Compound, Case, Method, Remark, Free-surface segregation energy from a substitutional site in bulk RuAl (negative if bound) (antisite atom on the TiN fracture surface) [eV]
Ru replacing Al at the coincidence heterointerface of RuAl(110) and the Ti-terminated (111) face of TiN, "interface supercell with 13:21 surface cells, twist 11.3°, TiN strain components 1.7% and -1.2%, 1 antisite atom per 1.64 nm²", r2SCAN, "not checked against measurements; an idealized interface, with no sites tried inside the TiN; the conductor would break within itself first", 1.36